We ran r2SCAN+rVV10, from the Fermi surface on Nd2SbTe3 (P42/nmc) and found that its mean free-carrier plasma frequency ωpl is 4.78 eV.
We ran r2SCAN+rVV10, from the Fermi surface on tetragonal ThAsTe (No. 139) and found that its mean free-carrier plasma frequency ωpl is 3.81 eV.
We ran PBEsol, from the Fermi surface on orthorhombic Ca3Rh2Ge3 (No. 63) and found that its mean free-carrier plasma frequency ωpl is 2.74 eV.
We ran r2SCAN+rVV10, from the Fermi surface on rhombohedral Sr2Ni5Si3 (No. 166) and found that its mean free-carrier plasma frequency ωpl is 5.13 eV.